Formula & Symmetry & Theory & Compression modulus [GPa] \\
\hline
trigonal Ag4AlGa3O8 & P-3m1 & MACE-MPA-0 (machine-learned potential) & 143 \\
Cu2CoNi & I-4m2 & PET-OMat-S (machine-learned potential) & 172 \\
monoclinic FeReS4 & P2/m & PET-OMat-S (machine-learned potential) & 142 \\
tetragonal SbSe3 & P4/mmm & PET-OMAD-S (machine-learned potential) & 75 \\
hexagonal Mg10PbZn & P-62m & PET-OMat-S (machine-learned potential) & 34 \\
orthorhombic AgCoSi2 & Pmn21 & MACE-MPA-0 (machine-learned potential) & 97 \\
monoclinic Ga4Ru3 & C2/m & PET-MAD-S 1.6 (machine-learned potential) & 119 \\
trigonal AsGa3NP & P3m1 & DFT-PBEsol & 91 \\